DFT results

formula; case; functional; W···Si separation in the additional bonding contact between the reactants [Å]; W-Si Mayer bond order (extra bond between the reactants); W···H separation in the additional bonding contact between the reactants [Å]; W-H Mayer bond order (extra bond between the reactants); q_Hirshfeld (first reactant fragment) [e]
product complex for the gas-phase ligand-exchange reaction WH3(O)F + SiH4 → WH4(O) + SiH3F; spin-zero state; ωB97X-V; 2.77; 0.44; 1.83; 0.43; -0.23